Simulation summary

LaCl3(10-10) facet, reaction La* + NH3(g) → La(NH3)* at a top La atom (originally bonded to 8 Cl), A = 1.96 nm² per surface cell by RPBE//r2SCAN+rVV10 (remark: not checked against measurements) → ligand uptake energy (negative = exothermic) -0.71 eV